DFT results

1. a-InGaZnO (In:Ga:Zn = 4:1:1), O atom (bonded to 2 In and 1 Zn; 2.69 Å from the defect) at interstitial H (charge -1; as H on metal; nearest metals In at 1.8 Å, In at 2.1 Å, Zn at 2.2 Å, Zn at 2.8 Å and Ga at 3.0 Å): LAK on r²SCAN geometries (remark: such values missed their lab check; a learned potential made the glass; the structure isn't a minimum in HSE06; usually not the lowest form at this charge) NQCC C_Q for ¹⁷O 4.31 MHz
2. bimolecular oxidative-addition reaction between RhCl(PF3)2(g) and CH3OH(g) producing RhH(CH3O)Cl(PF3)2(g): transition-state theory with Eckart tunneling on PBE0-D3(BJ)//ωB97X-D3(BJ) (remark: the same calculation in ωB97M-V missed its lab check on rates; may be far slower at low pressure) log₁₀ of the rate coefficient in cm³ molecule⁻¹ s⁻¹ at 100 °C in the high-pressure limit -24.4, log₁₀ of the rate coefficient in cm³ molecule⁻¹ s⁻¹ at 200 °C in the high-pressure limit -22.3, log₁₀ of the rate coefficient in cm³ molecule⁻¹ s⁻¹ at 300 °C in the high-pressure limit -21.0, log₁₀ of the rate coefficient in cm³ molecule⁻¹ s⁻¹ at 400 °C in the high-pressure limit -19.9
3. Si substituting for Se in free-standing monolayer 1T-PtSe2: dielectric-dependent range-separated hybrid r²SCAN (remark: such values missed their lab check) (1+/0) thermodynamic transition level above the valence band edge 0.31 eV, (1+/0) thermodynamic transition level below the conduction band edge 2.16 eV, charge-state transition energy E(+1/0) on the absolute vacuum scale -6.13 eV, (0/1-) thermodynamic transition level above the valence band edge 1.96 eV, (0/1-) thermodynamic transition level below the conduction band edge 0.52 eV, charge-state transition energy E(0/-1) on the absolute vacuum scale -4.49 eV
4. distorted cubic TaN(100), bare, with adsorbed Si2H6, molecular adsorbate, areal density 0.65 nm⁻²: RPBE (remark: distant slab atoms move, so it may depend on the cell's size; the thin slab distorts; the surface is metastable, as it has a lower form; at best metastable, as a reacted form is lower in r2SCAN+rVV10) shortest bond from adsorbate Si to surface N 1.78 Å
5. one N atom replacing one O atom in amorphous In-Ga oxide (In:Ga atomic ratio 3:1), O site, originally CN = 3 with r(O–Ga) = 1.84, 1.88 Å and r(O–In) = 2.18 Å: HSE06 hybrid DFT (remark: a learned potential made the glass; not checked against measurements, and a related check on crystals missed; one site in one model) O vacancy filling energy relative to ½N2 (q = 0 empty, q = -1 filled, E_F at the CBM, negative if exothermic) 0.20 eV, O vacancy filling energy relative to ½N2 (q = +2 empty, q = -1 filled, E_F at the CBM, negative if exothermic) 0.43 eV
6. amorphous InGaZnO4 of low density (5.53 g/cm³), Ga atom (bonded to 4 O; 3.82 Å from the defect) at an O vacancy (charge +2; the missing O was bonded to 1 Ga and 2 Zn; nearest metals Zn at 2.3 Å, Ga at 2.3 Å, Ga at 3.0 Å, Zn at 3.2 Å and Ga at 3.8 Å): LAK on r²SCAN geometries (remark: such values missed their lab check; a learned potential made the glass; includes a lasting rearrangement of the glass) ⁷¹Ga C_Q -20.5 MHz
7. Hf-substituted anatase TiO2 (1 Hf on Ti sites per 8 formula units), (101) film at -2% biaxial strain, space group Cm, the ideal anatase cell's axes, single domain at 0 K and fixed strain: GGA-PBEsol (remark: the same calculation in r2SCAN+rVV10 missed its lab check; the cell is polar, so this may be a frozen ferroelectric's response) static relative permittivity ε_r (lowest principal value) 23.0, middle eigenvalue of ε_static 45.3, static dielectric constant ε_s (largest principal component) 74.2
8. the reaction Ru(C6H6)(chd)* → Ru(chd)* + C6H6* on Ru(10-15), chd: 1,3-cyclohexadiene: optB88-vdW//rev-vdW-DF2 (remark: this method puts whole depositions too far uphill) reaction energy for separately adsorbed reactants and products -2.05 eV